First-principles data

## FeMnScC2 (I-4m2)
r2SCAN meta-GGA results
bulk modulus B: 119 GPa

## Ag6SrBa12 (Im-3)
r2SCAN meta-GGA results
bulk modulus B: 11.4 GPa

## Ga2SeS2 (I41md)
r²SCAN+rVV10 results
bulk modulus B: 32.7 GPa

## Cu3Hf3S8 (R-3m)
r2SCAN meta-GGA results
bulk modulus B: 87.5 GPa

## In2Zn5Te8 (I-4m2)
r²SCAN+rVV10 results
bulk modulus B: 41.5 GPa

## MgTa3Ru4 (Pmmm)
r2SCAN meta-GGA results
bulk modulus B: 236 GPa

## GaLaBaO4 (P2_12_12_1)
r2SCAN meta-GGA results
bulk modulus B: 106 GPa

## ZnAu2NiBa8 (P2/m)
r2SCAN meta-GGA results
bulk modulus B: 15.2 GPa